Relaxed structures from a DFT study of interstitial Ta in GaAl7N8 (Cm)

They can include metastable forms and reference structures, such as a clean host or a free molecule. Learned potentials proposed many of the starting structures, and made any amorphous part.

A periodic cell (Al28Ga4N32Ta, charge +1, atomic moments summing to 1.3 μB), relaxed in r2SCAN with forces of up to 0.96 eV/Å left:
65
Lattice="-5.0094 -6.2314 -5.3961 5.0094 -6.2314 5.3961 -5.0098 -6.2314 5.3975" pbc="T T T"
Al -5.01 -7.763 -2.577
Al -2.142 -3.113 -1.982
N -4.347 -9.344 -1.83
Al -2.461 -9.344 -1.816
N -4.398 -6.182 -1.777
Al -2.501 -6.238 -1.812
N -1.904 -12.383 -0.051
N -1.904 -6.305 -0.051
N -6.951 -9.344 0.023
Ga -5.006 -9.345 0.002
N -1.882 -9.344 -0.021
N -1.852 -3.113 0.006
Al -7.505 -10.914 0.887
N -4.381 -10.945 0.868
Al -2.498 -10.881 0.864
N 0.634 -10.854 0.907
Al -2.498 -7.807 0.864
N 0.634 -7.835 0.907
N -4.381 -7.744 0.868
Al -2.159 -4.811 1.007
N 0.361 -4.754 0.998
N 0.362 -1.472 0.998
N -6.86 -11 2.638
Al -5.013 -10.989 2.615
Al -5.013 -7.7 2.615
N -6.915 -14.022 2.651
Al -4.973 -14.026 2.664
N -1.912 -10.861 2.69
Al 0.04 -10.863 2.697
N -1.912 -7.828 2.69
Al 0.04 -7.825 2.697
N -1.853 -14.008 2.832
N -1.853 -4.68 2.832
Al -0.001 -4.694 2.82
N -4.67 -9.345 3.442
Al -2.791 -9.344 3.397
N 0.95 -9.344 3.355
N -4.416 -15.576 3.583
Al -2.514 -15.575 3.632
N -4.361 -12.464 3.551
Al -2.481 -12.429 3.617
Al -2.481 -6.259 3.617
N 0.612 -6.275 3.619
N -4.361 -6.225 3.551
Al 2.509 -6.22 3.584
Ga -5.012 -18.594 5.343
Ga -5.013 -12.558 5.343
Ga -1.201 -9.35 5.324
Al -4.992 -15.576 5.39
N -1.915 -12.398 5.423
Al 0.034 -12.402 5.411
Al -4.875 -9.344 5.398
N -2.944 -9.345 5.37
Ta 0.979 -9.345 5.383
N -1.914 -6.29 5.423
Al 0.034 -6.287 5.411
Al -2.496 -14.006 6.283
N 0.93 -11.08 6.417
Al -2.773 -11.029 6.385
Al -2.771 -7.661 6.384
N 0.929 -7.609 6.416
Al 2.85 -7.646 6.402
N -1.851 -13.92 8.035
N -1.907 -10.898 8.048
Al 0.036 -10.894 8.06

A periodic cell (Al56Ga8N64Ta, charge +1, atomic moments summing to 1.3 μB), relaxed in r2SCAN with forces of up to 0.28 eV/Å left:
129
Lattice="-10.0192 -6.2314 0.0014 10.0192 -6.2314 -0.0014 -0.0004 -6.2314 10.7936" pbc="T T T"
N -1.894 -9.348 0.01
Al 0.011 -9.347 0.008
N 3.053 -9.347 0.009
Ga 5.01 -9.347 0.006
N -6.909 -6.235 0.006
Al -5.001 -6.228 0.002
Ga -0.002 -6.231 0.003
N 3.111 -6.228 0.005
Al 5.018 -6.235 0
Ga 10.017 -6.231 0.001
N 3.054 -3.116 0.008
Ga 5.008 -3.116 0
Al -2.502 -10.909 0.885
N 0.621 -10.882 0.916
Al 2.515 -10.919 0.896
Al -7.535 -7.786 0.895
Al -2.502 -7.786 0.885
N 0.621 -7.811 0.916
Al 2.515 -7.775 0.895
N 5.658 -7.759 0.902
Al 7.544 -7.795 0.895
N -4.395 -7.75 0.911
N -4.361 -4.704 0.904
Al -2.476 -4.668 0.896
Al 2.485 -4.677 0.894
N 5.625 -4.713 0.91
N 0.599 -4.637 0.916
N 0.599 -1.593 0.916
Al -5.097 -7.754 2.649
Al 4.922 -4.71 2.647
N 3.211 -10.966 2.658
N -1.905 -10.858 2.7
Al 0.016 -10.878 2.692
Al -10.004 -7.788 2.704
N -6.97 -7.765 2.681
N -1.905 -7.837 2.699
Al 0.017 -7.816 2.692
Al 5.09 -7.756 2.672
N 8.126 -7.781 2.704
N 3.21 -7.729 2.658
Al -4.929 -4.708 2.674
N -1.893 -4.683 2.705
Al 0.015 -4.674 2.702
N 3.049 -4.699 2.68
Al -2.811 -9.347 3.385
N 0.915 -9.347 3.352
Al 2.786 -9.347 3.417
N -4.648 -9.347 3.458
N -4.354 -6.262 3.547
N 5.665 -6.202 3.546
Al 2.486 -12.455 3.576
Al -2.466 -12.437 3.596
N 0.581 -12.435 3.604
Al -7.48 -9.347 3.597
N 5.604 -9.347 3.583
Al 7.528 -9.347 3.584
Al -2.466 -6.258 3.596
N 0.58 -6.259 3.603
Al 2.486 -6.239 3.576
N 0.626 -3.116 3.558
Ga -1.229 -9.354 5.252
Al 0.021 -12.452 5.416
N 3.084 -12.5 5.351
N -1.913 -12.428 5.422
N -6.901 -9.347 5.393
Al -4.935 -9.347 5.399
N -2.948 -9.348 5.36
Ta 0.95 -9.347 5.389
N 3.149 -9.347 5.402
Al 5.088 -9.347 5.397
N 8.055 -9.347 5.39
N -1.913 -6.267 5.421
Ga -5.018 -6.216 5.355
Al 0.021 -6.242 5.416
N 3.083 -6.195 5.351
Ga 5.001 -6.247 5.354
Ga 0.006 -3.115 5.389
Al -2.486 -14.022 6.306
N 0.613 -13.995 6.311
Al 2.524 -14.048 6.297
Al -7.496 -10.878 6.298
N 5.625 -10.873 6.323
Al 7.534 -10.904 6.304
N 5.625 -7.821 6.323
N 0.613 -4.698 6.31
N 0.862 -11.084 6.422
N -4.585 -10.966 6.401
Al -2.746 -11.026 6.389
Al 2.737 -11.048 6.404
N -4.584 -7.728 6.4
Al -2.744 -7.67 6.387
N 0.86 -7.611 6.421
Al 2.736 -7.646 6.404
Al -4.934 -14.018 8.14
N -1.894 -14.01 8.096
Al 0.014 -14.013 8.095
N 3.051 -14.021 8.126
Al -10.005 -10.912 8.096
N -6.969 -10.905 8.127
N -1.905 -10.904 8.066
Al 0.01 -10.905 8.092
Al 5.086 -10.909 8.139
N 8.125 -10.916 8.094
N -1.905 -7.792 8.066
Al 0.009 -7.789 8.092
Al 4.931 -14.007 8.158
Al -5.089 -10.919 8.16
N 3.202 -10.912 8.171
N 3.202 -7.782 8.171
Al -2.45 -15.579 9.001
N 0.567 -15.578 8.999
Al 2.459 -15.578 9.01
Al -7.519 -12.464 9.023
N -4.393 -12.451 9.018
Al -2.498 -12.459 9.002
N 0.611 -12.452 8.969
Al 2.501 -12.462 9.021
N 5.627 -12.476 9.016
Al 7.522 -12.468 9
N -4.409 -9.348 8.954
Al -2.512 -9.347 8.979
N 0.618 -9.347 8.975
Al 2.531 -9.347 9.004
N 5.685 -9.348 8.973
N 0.61 -6.242 8.969
N -1.946 -12.462 10.792
N 8.073 -12.464 10.791
N -1.895 -9.347 10.771
Al 0.008 -9.347 10.779

A periodic cell (Al28Ga4N32Ta, charge +5), relaxed in r2SCAN with forces of up to 0.29 eV/Å left:
65
Lattice="-5.0094 -6.2314 -5.3961 5.0094 -6.2314 5.3961 -5.0098 -6.2314 5.3975" pbc="T T T"
Al -4.085 -7.667 -2.58
N -4.432 -9.364 -1.914
Al -2.448 -9.45 -1.729
N -4.326 -6.13 -1.727
Al -2.418 -6.056 -1.712
Ga -0.056 -12.459 -0.001
N -6.977 -12.402 -0.033
Al -5.112 -12.409 -0.007
N -1.945 -9.355 0.035
N -7.01 -9.348 0.012
Ga -5.074 -9.337 0.001
N -1.951 -6.214 0.049
Ga -0.022 -6.238 0.02
Al -0.057 -9.358 0.069
N -2.096 -3.069 0.107
Al -7.56 -10.885 0.933
N -4.428 -10.937 0.874
Al -2.541 -10.911 0.895
N 0.581 -10.907 0.927
N -4.423 -7.76 0.879
Al -2.539 -7.792 0.889
N 0.595 -7.815 0.928
Al -2.724 -4.791 0.877
N 0.588 -4.594 0.963
N 0.604 -1.662 0.96
Ta -0.987 -2.898 1.684
N -2.095 -14.09 2.617
N -1.847 -4.55 2.645
N -1.894 -10.97 2.665
Al -5.009 -10.885 2.657
Al -0.01 -10.934 2.693
N -6.889 -10.844 2.704
Al -5.015 -7.793 2.663
Al -0.005 -7.822 2.691
N -1.884 -7.739 2.663
N -7.119 -13.992 2.753
Al -5.131 -14.011 2.774
Al 0.22 -4.859 2.797
Al -2.415 -9.353 3.387
N -4.316 -9.344 3.451
N -4.577 -15.59 3.622
N -4.456 -12.458 3.559
Al -2.553 -12.455 3.592
N 0.571 -9.368 3.572
Al 2.481 -9.327 3.577
Al 2.517 -6.307 3.611
N -4.405 -6.239 3.563
Al -2.524 -6.244 3.583
Al -2.738 -15.59 3.749
N 0.617 -6.348 3.668
Al -4.114 -9.388 5.215
N -2.149 -9.379 5.34
N -1.954 -12.506 5.367
Al -0.065 -12.502 5.381
Ga -0.099 -9.398 5.354
N 3.007 -6.245 5.401
Al 2.119 -7.62 6.211
Al -2.533 -14.035 6.323
Al -2.446 -11.01 6.336
N 0.452 -10.951 6.34
N 0.292 -7.764 6.336
Al -2.31 -7.733 6.254
N -1.896 -14.04 8.106
N -1.971 -10.961 8.122
Al -0.084 -10.942 8.134

A periodic cell (Al28Ga4N32Ta, charge +4, atomic moments summing to 0.7 μB), relaxed in r2SCAN with forces of up to 0.35 eV/Å left:
65
Lattice="-5.0094 -6.2314 -5.3961 5.0094 -6.2314 5.3961 -5.0098 -6.2314 5.3975" pbc="T T T"
Al -4.078 -7.671 -2.604
N -4.396 -9.378 -1.893
Al -2.434 -9.453 -1.728
N -4.323 -6.137 -1.735
Al -2.416 -6.057 -1.706
N -6.966 -12.4 -0.038
Al -5.101 -12.417 -0.011
N -1.949 -9.355 0.046
N -7.014 -9.349 0.015
Ga -5.074 -9.338 -0.001
Ga -0.031 -6.226 0.029
Al -0.063 -9.36 0.071
N -1.957 -6.205 0.057
N -2.101 -3.064 0.088
Al -7.558 -10.889 0.933
N -4.43 -10.94 0.876
Al -2.543 -10.921 0.897
N 0.581 -10.908 0.923
N -4.426 -7.761 0.878
Al -2.542 -7.783 0.893
N 0.593 -7.815 0.923
Al -2.674 -4.724 0.879
N 0.669 -1.629 0.911
N 0.595 -4.598 0.971
Ta -0.926 -2.829 1.788
N -2.185 -14.099 2.642
N -7.106 -13.993 2.748
N -1.898 -10.978 2.669
Al -5.019 -10.886 2.655
Al -0.011 -10.938 2.691
N -6.897 -10.841 2.705
Al -5.023 -7.792 2.66
Al -0.008 -7.822 2.688
N -1.889 -7.748 2.669
N -1.877 -4.581 2.678
Al -5.115 -14.013 2.765
Al 0.149 -4.855 2.802
Al -2.419 -9.361 3.399
N -4.321 -9.346 3.441
N -4.592 -15.599 3.629
Al -2.569 -12.468 3.591
N -4.473 -12.449 3.567
N 0.567 -9.369 3.558
Al 2.49 -9.319 3.61
Al 2.513 -6.298 3.606
N -4.407 -6.244 3.554
Al -2.525 -6.23 3.572
Al -2.751 -15.615 3.746
N 0.616 -6.343 3.656
Al -4.157 -9.384 5.213
N -2.145 -9.387 5.337
N -1.95 -12.505 5.364
Al -0.053 -12.493 5.38
Ga -0.086 -9.405 5.351
N 3.006 -6.247 5.399
Ga 4.957 -6.239 5.385
Al -2.32 -7.735 6.237
Al 2.147 -7.672 6.186
Al -2.533 -14.033 6.319
Al -2.459 -11.008 6.335
N 0.475 -10.952 6.336
N 0.299 -7.766 6.326
N -1.902 -14.036 8.098
N -1.955 -10.96 8.116
Al -0.074 -10.947 8.12

A periodic cell (Al28Ga4N32Ta, charge +3, atomic moments summing to 1.4 μB), relaxed in r2SCAN with forces of up to 0.42 eV/Å left:
65
Lattice="-5.0094 -6.2314 -5.3961 5.0094 -6.2314 5.3961 -5.0098 -6.2314 5.3975" pbc="T T T"
Al -4.182 -7.669 -2.627
N -4.294 -9.348 -1.84
Al -2.332 -9.348 -1.695
N -4.316 -6.128 -1.74
Al -2.411 -6.073 -1.725
N -1.959 -12.493 0.049
Ga -0.019 -12.476 0.028
N -6.932 -12.393 -0.049
Al -5.059 -12.41 -0.033
N -7.006 -9.348 -0.011
Ga -5.061 -9.348 -0.016
N -1.959 -6.203 0.048
Ga -0.019 -6.22 0.028
N -1.914 -9.348 0.087
Al -0.035 -9.348 0.089
N -2.16 -3.116 0.076
Al -7.527 -10.884 0.914
N -4.407 -10.933 0.881
Al -2.522 -10.924 0.911
N 0.61 -10.894 0.929
N -4.407 -7.763 0.881
Al -2.523 -7.772 0.911
N 0.61 -7.802 0.929
Al -2.756 -4.744 0.879
N 0.718 -4.638 0.919
N 0.718 -1.595 0.919
Ta -0.87 -3.117 1.791
N -2.137 -14.106 2.665
N -7.067 -13.964 2.735
Al -5.087 -13.983 2.739
N -1.88 -10.964 2.681
N -6.878 -10.854 2.692
Al -4.996 -10.888 2.661
Al 0.002 -10.918 2.692
Al -4.996 -7.807 2.661
Al 0.002 -7.778 2.692
N -1.88 -7.731 2.681
N -2.137 -4.59 2.665
Al 0.828 -4.795 2.769
Al -2.402 -9.348 3.418
N -4.302 -9.348 3.456
N 0.575 -9.348 3.541
N -4.648 -15.579 3.633
Al -2.53 -12.506 3.564
N -4.445 -12.443 3.569
Al 2.496 -9.348 3.614
N -4.445 -6.252 3.569
Al -2.53 -6.19 3.564
Al -2.754 -15.579 3.695
Al 2.599 -6.391 3.671
N 0.694 -6.337 3.656
Al -4.186 -9.348 5.238
N -1.923 -12.534 5.347
N -2.102 -9.348 5.329
Ga -0.048 -9.348 5.343
Al -0.05 -12.517 5.363
Al -2.334 -10.988 6.242
Al -2.334 -7.708 6.242
Al -2.518 -14.043 6.31
N 0.371 -10.955 6.321
N 0.372 -7.74 6.321
Al 2.253 -7.72 6.276
N -1.868 -14.073 8.089
N -2.058 -10.963 8.132
Al -0.078 -10.944 8.135

A periodic cell (Al56Ga8N64Ta, charge +3, atomic moments summing to 1.4 μB), relaxed in r2SCAN with forces of up to 0.32 eV/Å left:
129
Lattice="-10.0192 -6.2314 0.0014 10.0192 -6.2314 -0.0014 -0.0004 -6.2314 10.7936" pbc="T T T"
N -1.945 -9.348 0.005
N -2.028 -3.116 0.065
Al 7.356 -7.711 0.847
Al -2.664 -4.753 0.849
Al -2.539 -10.892 0.908
N 0.587 -10.885 0.926
Al 2.485 -10.889 0.899
N -4.483 -7.758 0.922
Al -2.539 -7.803 0.908
N 0.587 -7.809 0.926
Al 2.485 -7.805 0.898
Al -7.374 -7.715 0.857
N 5.524 -7.748 0.904
N -4.496 -4.715 0.906
Al 2.645 -4.748 0.855
N 5.536 -4.705 0.92
N 0.71 -4.639 0.925
N 0.709 -1.592 0.925
Ta -0.844 -3.117 1.808
N -1.938 -10.911 2.699
Al -0.029 -10.88 2.7
N 3.116 -10.872 2.681
Al 4.997 -10.892 2.697
N 7.973 -7.851 2.664
Al -5.019 -7.762 2.718
N -1.938 -7.784 2.7
Al -0.029 -7.815 2.7
N 3.116 -7.823 2.681
Al 4.997 -7.803 2.696
N -7.036 -7.74 2.726
N 2.983 -4.723 2.724
Al 5 -4.702 2.716
N -2.047 -4.614 2.666
Al -9.231 -7.648 2.787
Al 0.789 -4.815 2.785
Al -2.501 -12.487 3.59
N -4.5 -9.348 3.593
Al -2.542 -9.348 3.6
N 0.603 -9.347 3.556
Al 2.497 -9.347 3.597
N 5.514 -9.347 3.628
N -4.417 -6.225 3.562
Al -2.501 -6.209 3.591
N 5.603 -6.239 3.56
N 0.737 -3.116 3.564
N 0.681 -12.342 3.665
Al 2.593 -12.309 3.684
Al -7.342 -9.347 3.692
Al 7.352 -9.348 3.703
N 0.68 -6.352 3.665
Al 2.592 -6.386 3.684
Ga -0.017 -15.578 5.418
Ga -4.98 -12.466 5.425
N -1.904 -12.47 5.386
Al -0.007 -12.453 5.419
N 3.093 -12.458 5.438
Ga 5.04 -12.459 5.425
Al -4.972 -9.347 5.443
N -1.971 -9.347 5.388
Ga -0.01 -9.347 5.393
N 3.075 -9.347 5.407
Al 4.97 -9.347 5.425
N 8.073 -9.347 5.403
N -1.903 -6.225 5.386
Al -0.007 -6.24 5.42
N 3.092 -6.235 5.438
N -6.877 -9.347 5.453
Al -2.494 -14.017 6.308
N 0.62 -13.99 6.31
Al 2.516 -14.016 6.327
Al -7.503 -10.909 6.328
N -4.376 -10.877 6.331
Al -2.489 -10.905 6.308
N 0.608 -10.939 6.319
Al 2.494 -10.905 6.307
N 5.641 -10.861 6.312
Al 7.525 -10.909 6.306
N -4.376 -7.816 6.33
Al -2.489 -7.789 6.308
N 0.607 -7.754 6.319
Al 2.494 -7.789 6.307
N 5.641 -7.832 6.312
N 0.62 -4.704 6.31
Al -4.977 -14.001 8.079
N -1.903 -14.015 8.095
Al -0.006 -14.021 8.098
N 3.109 -14.033 8.104
N -6.91 -10.893 8.106
Al -5.007 -10.897 8.099
N -1.888 -10.9 8.111
Al -0.004 -10.916 8.078
N 3.151 -10.937 8.072
Al 5.042 -10.925 8.078
N 8.117 -10.911 8.094
Al 10.013 -10.905 8.097
Al -5.007 -7.798 8.099
N -1.889 -7.795 8.111
Al -0.004 -7.778 8.078
N 3.152 -7.757 8.072
Al 2.61 -9.347 8.819
N 0.699 -9.347 8.852
N 5.612 -9.347 8.948
Al -2.49 -15.579 8.982
N 0.571 -15.578 8.993
Al 2.474 -15.579 8.987
N -4.41 -12.457 8.987
Al -2.514 -12.462 8.971
N 0.616 -12.455 8.965
Al 2.511 -12.478 8.969
N 5.61 -12.469 8.986
Al 7.506 -12.464 8.97
Al -7.508 -12.448 8.97
N -4.388 -9.347 8.96
Al -2.49 -9.347 9.011
N 0.616 -6.239 8.964
Al 0.784 -9.347 10.626
N 2.923 -9.347 10.737
Al -0.021 -15.578 10.792
N 3.012 -15.579 10.781
Ga 4.952 -15.578 10.764
N -1.987 -12.48 10.786
Ga -0.042 -12.478 10.782
N 3.101 -12.499 10.762
Al 4.985 -12.476 10.751
N -6.919 -12.427 10.764
Al -5.034 -12.449 10.753
N 8.032 -12.446 10.785
Ga 9.978 -12.447 10.781
Ga 5.02 -9.347 10.758

A periodic cell (Al28Ga4N32Ta, charge +4, atomic moments summing to 0.7 μB), relaxed in r2SCAN with forces of up to 0.23 eV/Å left:
65
Lattice="-5.0094 -6.2314 -5.3961 5.0094 -6.2314 5.3961 -5.0098 -6.2314 5.3975" pbc="T T T"
Al -4.145 -7.669 -2.619
N -4.313 -9.351 -1.863
Al -2.496 -3.116 -1.78
Al -2.331 -9.348 -1.695
N -4.316 -6.132 -1.742
Al -2.412 -6.064 -1.721
Ga -0.023 -12.479 0.026
N -6.938 -12.398 -0.047
Al -5.062 -12.409 -0.034
N -7.011 -9.348 -0.004
Ga -5.064 -9.348 -0.009
Ga -0.024 -6.216 0.028
N -1.959 -12.495 0.051
N -1.921 -9.347 0.083
Al -0.046 -9.348 0.101
N -1.96 -6.199 0.051
N -2.09 -3.114 0.099
Al -7.528 -10.887 0.923
N -4.41 -10.933 0.875
Al -2.525 -10.923 0.909
N 0.61 -10.9 0.926
N -4.41 -7.763 0.875
Al -2.525 -7.771 0.909
N 0.61 -7.795 0.926
Al -2.759 -4.746 0.865
N 0.663 -4.589 0.935
N 0.667 -1.642 0.931
Ta -0.926 -3.108 1.83
N -2.102 -14.137 2.66
N -7.079 -13.963 2.73
Al -5.098 -13.977 2.734
N -1.874 -10.974 2.676
N -6.872 -10.853 2.698
Al -4.991 -10.892 2.657
Al 0.01 -10.919 2.692
Al -4.99 -7.804 2.657
Al 0.01 -7.778 2.692
N -1.873 -7.722 2.677
N -2.095 -4.558 2.663
Al 0.866 -4.798 2.779
N -4.291 -9.348 3.44
Al -2.393 -9.348 3.389
N -4.665 -15.58 3.63
Al -2.525 -12.5 3.568
N -4.436 -12.45 3.57
N 0.59 -9.348 3.55
N -4.435 -6.246 3.568
Al -2.523 -6.194 3.567
Al -2.804 -15.582 3.741
Al 2.599 -6.402 3.675
N 0.695 -6.335 3.656
Al -4.142 -9.347 5.209
N -1.929 -12.529 5.348
N -2.118 -9.348 5.32
Ga -0.06 -9.349 5.337
Al -0.051 -12.517 5.362
Al -2.343 -10.987 6.238
Al -2.342 -7.709 6.238
Al -2.518 -14.04 6.319
N 0.379 -10.948 6.318
N 0.375 -7.748 6.318
Al 2.244 -7.714 6.256
N -1.862 -14.075 8.093
N -2.07 -10.966 8.126
Al -0.088 -10.951 8.129

A periodic cell (Al56Ga8N64Ta, charge +4, atomic moments summing to 0.7 μB), relaxed in r2SCAN:
129
Lattice="-10.0192 -6.2314 0.0014 10.0192 -6.2314 -0.0014 -0.0004 -6.2314 10.7936" pbc="T T T"
N -1.95 -9.343 0.01
N -1.987 -6.243 0
N -1.967 -3.104 0.085
Al 7.333 -7.692 0.813
Al -2.656 -4.751 0.845
Al -2.548 -10.884 0.907
N 0.582 -10.889 0.926
Al 2.477 -10.888 0.898
N -4.494 -7.756 0.923
Al -2.545 -7.8 0.909
N 0.582 -7.802 0.928
Al 2.477 -7.807 0.899
N 5.518 -7.751 0.903
Al -7.364 -7.716 0.854
N -4.483 -4.706 0.909
Al 2.647 -4.744 0.858
N 5.524 -4.705 0.921
N 0.658 -4.59 0.949
N 0.677 -1.624 0.926
Ta -0.88 -3.073 1.843
N -1.941 -10.916 2.696
Al -0.03 -10.887 2.7
N 3.112 -10.872 2.679
Al 4.985 -10.895 2.694
N 7.994 -7.877 2.658
Al -5.014 -7.759 2.721
N -1.939 -7.78 2.699
Al -0.03 -7.816 2.702
N 3.112 -7.83 2.679
Al 4.985 -7.804 2.695
N -7.049 -7.74 2.726
N 2.966 -4.732 2.726
Al 5.001 -4.706 2.719
N -1.99 -4.588 2.672
Al -9.173 -7.661 2.785
Al 0.842 -4.818 2.797
N 0.719 -3.127 3.546
Al -2.505 -12.47 3.603
N 0.598 -9.352 3.552
Al 2.489 -9.351 3.598
N 5.508 -9.351 3.627
N -4.51 -9.349 3.592
Al -2.545 -9.347 3.6
N -4.405 -6.216 3.559
Al -2.493 -6.216 3.601
N 5.607 -6.248 3.558
N 0.679 -12.356 3.656
Al 2.592 -12.3 3.692
Al -7.328 -9.351 3.696
N 0.682 -6.354 3.663
Al 2.594 -6.404 3.695
Al 7.32 -9.364 3.753
Ga -0.012 -15.582 5.428
Ga -4.978 -12.466 5.432
N -1.902 -12.475 5.384
Al -0.004 -12.459 5.414
N 3.097 -12.461 5.438
Al -4.972 -9.348 5.448
N -1.971 -9.348 5.385
Ga -0.009 -9.349 5.392
N 3.069 -9.348 5.407
Al 4.958 -9.348 5.437
N 8.076 -9.345 5.419
Ga -4.976 -6.228 5.429
N -1.901 -6.221 5.388
Al -0.004 -6.24 5.42
N 3.096 -6.235 5.441
N -6.879 -9.348 5.454
Al -2.495 -14.011 6.321
N 0.622 -13.992 6.309
Al 2.519 -14.017 6.33
Al -7.501 -10.909 6.332
N -4.373 -10.877 6.333
Al -2.487 -10.904 6.309
N 0.607 -10.945 6.313
Al 2.493 -10.91 6.306
N 5.644 -10.86 6.312
Al 7.526 -10.914 6.319
N -4.374 -7.817 6.333
Al -2.487 -7.79 6.308
N 0.608 -7.755 6.315
Al 2.493 -7.787 6.308
N 5.643 -7.834 6.312
N 0.622 -4.706 6.311
Al -0.002 -17.135 8.101
Al -4.976 -13.997 8.08
N -1.9 -14.013 8.103
Al -0.003 -14.019 8.102
N 3.112 -14.034 8.106
N -6.906 -10.891 8.107
Al -5.003 -10.894 8.104
N -1.884 -10.898 8.114
Al 0.001 -10.917 8.073
N 3.153 -10.943 8.069
Al 5.042 -10.927 8.078
N 8.12 -10.907 8.101
Al -5.005 -7.798 8.102
N -1.884 -7.791 8.112
Al 0.001 -7.777 8.074
N 3.154 -7.752 8.07
N 0.706 -9.348 8.842
Al 2.619 -9.348 8.797
N 5.609 -9.347 8.947
Al -2.492 -15.576 8.987
N 0.569 -15.577 8.997
Al 2.471 -15.578 8.984
N -4.407 -12.454 8.991
Al -2.513 -12.459 8.974
Al 2.51 -12.48 8.967
N 5.61 -12.469 8.989
Al 7.505 -12.46 8.966
Al -7.505 -12.444 8.969
N 0.616 -12.449 8.972
N -4.371 -9.345 8.972
Al -2.475 -9.343 9.003
N 0.619 -6.242 8.966
Al 0.844 -9.344 10.606
Al 4.974 -12.472 10.748
N 2.904 -9.349 10.731
Al -0.026 -15.576 10.792
N 3.005 -15.579 10.781
Ga 4.936 -15.582 10.761
Ga -0.046 -12.472 10.785
N 3.088 -12.495 10.767
N -6.922 -12.426 10.767
Al -5.034 -12.445 10.753
N 8.029 -12.438 10.787
Ga 9.975 -12.445 10.774
Ga 5.026 -9.346 10.755

A periodic cell (Al28Ga4N32Ta, charge -2, net moment 1 μB), relaxed in HSE06 with forces of up to 0.54 eV/Å left:
65
Lattice="-5.0094 -6.2314 -5.3961 5.0094 -6.2314 5.3961 -5.0098 -6.2314 5.3975" pbc="T T T"
Al -4.982 -7.747 -2.586
Al -2.114 -3.113 -1.934
N -4.348 -9.344 -1.833
Al -2.467 -9.344 -1.819
N -4.398 -6.17 -1.774
Al -2.504 -6.207 -1.811
N -1.884 -6.279 -0.065
N -6.983 -9.345 0.02
Ga -5.036 -9.344 -0.012
N -1.911 -9.344 -0.02
Al -0.004 -9.345 0.028
N -1.753 -3.113 -0.021
N -4.419 -10.959 0.817
Al -2.537 -10.923 0.825
Al -2.537 -7.765 0.825
N -4.419 -7.73 0.817
Al -7.539 -10.902 0.915
N 0.598 -10.837 0.967
N 0.598 -7.852 0.967
Al -2.174 -4.771 1.007
N 0.414 -4.772 1.008
N 0.415 -1.455 1.008
Al -5.002 -14.061 2.614
N -6.825 -10.999 2.633
Al -4.981 -11 2.596
N -1.982 -10.924 2.616
N -1.982 -7.765 2.616
Al -4.981 -7.688 2.596
N -6.94 -14.007 2.681
N -1.821 -14.021 2.841
Al -0.014 -10.791 2.821
Al -0.014 -7.898 2.821
N -1.821 -4.667 2.842
Al 0.027 -4.711 2.811
N -4.615 -9.344 3.387
Al -2.724 -9.344 3.388
N 1.066 -9.344 3.377
N -4.43 -15.576 3.613
Al -2.527 -15.576 3.612
N -4.383 -12.492 3.564
Al -2.509 -12.454 3.599
N 0.611 -6.288 3.622
Al 2.505 -6.251 3.585
N -4.383 -6.197 3.565
Al -2.509 -6.235 3.599
Ga -1.165 -9.346 5.162
N 3.125 -6.179 5.331
Ga -4.997 -18.588 5.377
Ga -4.997 -12.565 5.376
N -1.962 -12.434 5.418
Al -0.012 -12.323 5.4
Al -4.832 -9.344 5.388
N -2.96 -9.345 5.374
Al -0.012 -6.366 5.4
N -1.962 -6.255 5.418
Ta 0.977 -9.345 5.47
Al -2.529 -14.018 6.311
Al -2.697 -10.967 6.356
Al -2.696 -7.723 6.355
Al 2.834 -7.686 6.403
N 0.987 -11.168 6.467
N 0.986 -7.521 6.466
N -1.815 -13.921 8.029
Al 0.008 -10.86 8.01
N -1.931 -10.914 8.077

A periodic cell (Al28Ga4N32Ta, charge -3), relaxed in HSE06:
65
Lattice="-5.0094 -6.2314 -5.3961 5.0094 -6.2314 5.3961 -5.0098 -6.2314 5.3975" pbc="T T T"
Al -4.963 -7.732 -2.586
Al -2.114 -3.113 -1.865
N -4.348 -9.344 -1.838
Al -2.474 -9.345 -1.834
Al -2.513 -6.184 -1.83
N -4.405 -6.147 -1.778
N -1.873 -6.271 -0.098
N -6.988 -12.476 0.018
N -6.991 -9.344 0.029
Ga -5.054 -9.344 -0.021
N -1.928 -9.345 -0.03
N -1.724 -3.113 0.03
Al -0.016 -9.344 0.052
N -4.454 -10.968 0.79
Al -2.576 -10.954 0.78
N -4.454 -7.721 0.79
Al -2.576 -7.735 0.78
Al -7.545 -10.897 0.931
N 0.591 -10.818 1.005
N 0.591 -7.871 1.005
Al -2.114 -4.787 1.012
N 0.428 -4.782 1.004
N 0.428 -1.444 1.004
N -3.976 -13.723 1.101
N -3.976 -4.966 1.101
N -2.077 -11.021 2.541
N -2.077 -7.668 2.541
Al -5.021 -14.089 2.612
N -6.811 -10.977 2.639
Al -4.959 -11.004 2.597
Al -4.959 -7.685 2.597
N -6.95 -14 2.676
Al 0.046 -4.726 2.81
N -1.799 -14.034 2.853
Al -0.085 -10.723 2.879
Al -0.085 -7.966 2.879
N -1.799 -4.655 2.853
Al -2.675 -9.345 3.279
N -4.581 -9.345 3.386
N 1.091 -9.345 3.545
N -4.411 -15.576 3.64
Al -2.512 -15.576 3.625
N -4.409 -12.521 3.573
Al -2.539 -12.483 3.586
N 0.604 -6.31 3.618
Al 2.497 -6.274 3.566
N -4.409 -6.168 3.573
Al -2.539 -6.206 3.586
Ga -1.105 -9.345 4.88
N 3.137 -6.186 5.299
Ga -4.986 -18.565 5.392
Ga -4.986 -12.586 5.392
N -1.979 -12.445 5.414
Al -0.027 -12.289 5.389
Al -4.784 -9.344 5.39
N -2.912 -9.345 5.407
Al -0.027 -6.399 5.389
Ta 0.96 -9.345 5.667
Al -2.535 -14.023 6.327
Al -2.655 -10.936 6.327
Al -2.655 -7.753 6.327
Al 2.896 -7.67 6.409
N -1.802 -13.944 8.035
Al -0.012 -10.831 8.008
N -1.941 -10.92 8.072
